Simulation summary

Within r2SCAN, the Zn atom at the [1-100]-axis symmetric tilt grain boundary on the (11-24) plane of hcp Ru (one solute atom per 0.65 nm²) (remark: not checked against measurements; the host has moments that may be an artifact) is found to have a free surface segregation energy E_seg (bulk Ru substitutional reference, most stable site on either fracture surface, exothermic negative) of -1.89 eV.